Compound & Space group & Case & Method & Remark & Result \\
\hline
InMgBi & F-43m, No. 216 & at 3 gigapascals & TASK & - & density of electronic states g(E) within roughly 0.2 eV on either side of the Fermi level 0.276 states/eV per atom; average v_F 7.343 10⁵ m/s \\
TaCu2Al & Fm-3m, No. 225 & - & DFT-r2SCAN & doubtful & density of electronic states g(E) within roughly 0.2 eV on either side of the Fermi level 0.479 states/eV per atom \\
BaRuPb2O6 & R-3, No. 148 & - & DFT-r2SCAN & - & density of electronic states g(E) within roughly 0.2 eV on either side of the Fermi level 0.235 states/eV per atom; spin polarisation in the vicinity of the Fermi level 99.91 %; largest local magnetic moment (spin contribution) 1.342 Bohr magnetons \\
Ca2PtPd & P4/mmm, No. 123 & - & WC+SOC & - & density of electronic states g(E) within roughly 0.2 eV on either side of the Fermi level 0.292 states/eV per atom; average v_F 6.135 10⁵ m/s \\
CuAg & I41/amd, No. 141 & - & DFT-PBEsol & - & density of electronic states g(E) within roughly 0.2 eV on either side of the Fermi level 0.295 states/eV per atom; average v_F 11.25 10⁵ m/s; arithmetic mean of the Voigt and Reuss shear moduli 26.56 GPa; E_VRH 74.89 GPa; C11 149.2 GPa; C12 143.4 GPa \\
V2H & C222, No. 21 & at the lattice parameters of Ta2H & SOGGA & - & density of electronic states g(E) within roughly 0.2 eV on either side of the Fermi level 0.904 states/eV per atom; average v_F 2.461 10⁵ m/s; intraband plasma frequency ω_p (isotropic average) 3.810 eV; orientationally averaged ρλ figure of merit 10.13 10⁻¹⁶ Ω m² \\
TiTa2Si6 & C222, No. 21 & - & DFT-HSE06 & - & density of electronic states g(E) within roughly 0.2 eV on either side of the Fermi level 0.191 states/eV per atom \\
MgHg3O4 & I4/mmm, No. 139 & - & PBEsol+D3(BJ) & - & density of electronic states g(E) within roughly 0.2 eV on either side of the Fermi level 0.091 states/eV per atom \\
La2Ag2O5 & C2/m, No. 12 & (100) biaxial strain, ε = -1.5% & r2SCAN+D4 & - & density of electronic states g(E) within roughly 0.2 eV on either side of the Fermi level 0.268 states/eV per atom; mean in-plane stress σ_∥ (positive = tensile) -3.310 GPa \\
Y2Sc2Se3S & Pm, No. 6 & (001) biaxial strain, ε = -1% & DFT-r2SCAN & - & density of electronic states g(E) within roughly 0.2 eV on either side of the Fermi level 0.239 states/eV per atom; energy relative to the unstrained structure 2.034 meV atom⁻¹; mean in-plane stress σ_∥ (positive = tensile) -1.474 GPa \\
HfNiCuIn & F-43m, No. 216 & - & MS0 & - & density of electronic states g(E) within roughly 0.2 eV on either side of the Fermi level 0.397 states/eV per atom; average v_F 4.723 10⁵ m/s \\
ScAgSn & P-6m2, No. 187 & - & DFT-HSE06 & - & density of electronic states g(E) within roughly 0.2 eV on either side of the Fermi level 0.404 states/eV per atom; average v_F 6.045 10⁵ m/s \\
TaNbMo6 & Amm2, No. 38 & - & DFT-PBEsol & - & density of electronic states g(E) within roughly 0.2 eV on either side of the Fermi level 0.510 states/eV per atom; arithmetic mean of the Voigt and Reuss shear moduli 119.8 GPa; E_VRH 311.5 GPa; Hill-averaged Poisson ratio 0.301; polycrystalline longitudinal sound velocity 6.138 km/s; transverse sound velocity v_t of the polycrystalline aggregate 3.277 km/s \\
HfTa3C4 & Pm-3m, No. 221 & - & DFT-HSE06 & - & density of electronic states g(E) within roughly 0.2 eV on either side of the Fermi level 0.264 states/eV per atom \\
Y2PdSn & Amm2, No. 38 & at the lattice parameters of Y2PdGe & vdW-DF & - & density of electronic states g(E) within roughly 0.2 eV on either side of the Fermi level 0.548 states/eV per atom; average v_F 3.291 10⁵ m/s \\
Ru5Al & P-6m2, No. 187 & - & DFT-HSE06 & - & density of electronic states g(E) within roughly 0.2 eV on either side of the Fermi level 0.553 states/eV per atom \\
Sc3InO & Pm-3m, No. 221 & - & DFT (LDA) & - & density of electronic states g(E) within roughly 0.2 eV on either side of the Fermi level 0.665 states/eV per atom \\
TiNbGaAl & Pmmm, No. 47 & (100) biaxial strain, ε = +1% & AM05 & - & density of electronic states g(E) within roughly 0.2 eV on either side of the Fermi level 0.566 states/eV per atom; average v_F 4.779 10⁵ m/s \\
Ti3Au2NiGaAl2 & Amm2 & on the lattice of Ti3Rh2NiGaAl2 & DFT-PBEsol & - & density of electronic states g(E) within roughly 0.2 eV on either side of the Fermi level 0.738 states/eV per atom \\
HfTa & Fd-3m, No. 227 & at the lattice parameters of HfW & SCAN+rVV10 & - & density of electronic states g(E) within roughly 0.2 eV on either side of the Fermi level 1.371 states/eV per atom; average v_F 5.006 10⁵ m/s \\
InSnSb & P3m1, No. 156 & at the lattice parameters of AuSnSb & DFT-PBEsol & - & density of electronic states g(E) within roughly 0.2 eV on either side of the Fermi level 0.402 states/eV per atom \\
Nb2IrCo3 & R-3m & - & DFT (LDA) & - & density of electronic states g(E) within roughly 0.2 eV on either side of the Fermi level 1.565 states/eV per atom \\
MgAg4Zn2Ga & P4/mmm, No. 123 & - & DFT-HSE06 & doubtful: it relaxed to a cell whose proportions differ from the given one's by over 8% & density of electronic states g(E) within roughly 0.2 eV on either side of the Fermi level 0.213 states/eV per atom \\
V3Ag4 & P6/mmm, No. 191 & - & HISS & - & density of electronic states g(E) within roughly 0.2 eV on either side of the Fermi level 0.330 states/eV per atom \\